Computed values

Sr2Au6In in Fm-3m, #225, at 0.5 GPa; r2SCAN; average volume per atom: 23.8 Å3/atom
C6H14Fe2N4O4S2 in P-1, #2; mTASK; theoretical lowest direct band-gap energy E_dir: 2.137 eV